Computed values

## (001)-oriented Hf6Fe5Co surface (Immm), film thickness 6.6 Å
r²SCAN results
remark: doubtful
work function: 4.50 eV